Compound & Space group & Theory & Remark & E$_{mix}$ (ref. Nb$_2$CuAl$_3$ and Nb$_2$NiAl$_3$, both R$\bar{3}$m) [meV atom⁻¹] \\
\hline
Nb$_4$CuNiAl$_6$ & P2/m, #10 & SOGGA & doubtful: it includes the strain energy of another functional's geometry & 0.842 \\